* gas-phase reaction GaMe(NMe2)2 → GaMe(NMe2) + NMe2: a collision-limit estimate on PBE0-D3(BJ) (remark: not checked against measurements) upper bound on log10(k∞/s⁻¹) at 200 °C -13.3, upper bound on log10(k∞/s⁻¹) at 300 °C -7.5, upper bound on log10(k∞/s⁻¹) at 400 °C -3.5
* gas-phase reaction CrO2I2 → CrO2I + I: a collision-limit estimate on CCSD(T)//PBE0-D3(BJ) (remark: not checked against measurements; a large T1 diagnostic) upper bound on log10(k∞/s⁻¹) at 200 °C -2.9, upper bound on log10(k∞/s⁻¹) at 300 °C 0.5, upper bound on log10(k∞/s⁻¹) at 400 °C 3.0
* gas-phase reaction AlHI2 → AlI2 + H: a collision-limit estimate on CCSD(T)//PBE0-D3(BJ) (remark: not checked against measurements) upper bound on log10(k∞/s⁻¹) at 200 °C -20.5, upper bound on log10(k∞/s⁻¹) at 300 °C -14.1, upper bound on log10(k∞/s⁻¹) at 400 °C -9.5
* gas-phase reaction SiMe3(NHMe) → SiMe3 + NHMe: a collision-limit estimate on ωB97M-V//PBE0-D3(BJ) (remark: not checked against measurements) upper bound on log10(k∞/s⁻¹) at 200 °C -28.7, upper bound on log10(k∞/s⁻¹) at 300 °C -20.4, upper bound on log10(k∞/s⁻¹) at 400 °C -14.6
* gas-phase reaction Ti(NMe2)(OiPr)3 → Ti(NMe2)(OiPr)2 + OiPr: a collision-limit estimate on r²SCAN-D4//PBE0-D3(BJ) (remark: not checked against measurements) upper bound on log10(k∞/s⁻¹) at 200 °C -25.1, upper bound on log10(k∞/s⁻¹) at 300 °C -17.1, upper bound on log10(k∞/s⁻¹) at 400 °C -11.5
* gas-phase reaction BCl2(OEt) → BCl2 + OEt: a collision-limit estimate on ωB97M-V//PBE0-D3(BJ) (remark: not checked against measurements) upper bound on log10(k∞/s⁻¹) at 200 °C -43.2, upper bound on log10(k∞/s⁻¹) at 300 °C -32.2, upper bound on log10(k∞/s⁻¹) at 400 °C -24.5
* gas-phase reaction SnH3(OMe) → SnH2(OMe) + H: a collision-limit estimate on ωB97M-V//PBE0-D3(BJ) (remark: not checked against measurements) upper bound on log10(k∞/s⁻¹) at 200 °C -17.1, upper bound on log10(k∞/s⁻¹) at 300 °C -11.2, upper bound on log10(k∞/s⁻¹) at 400 °C -7.0
* gas-phase reaction LaCp2Br → LaCp2 + Br: a collision-limit estimate on ωB97M-V//PBE0-D3(BJ) (remark: not checked against measurements) upper bound on log10(k∞/s⁻¹) at 200 °C -36.1, upper bound on log10(k∞/s⁻¹) at 300 °C -27.1, upper bound on log10(k∞/s⁻¹) at 400 °C -20.7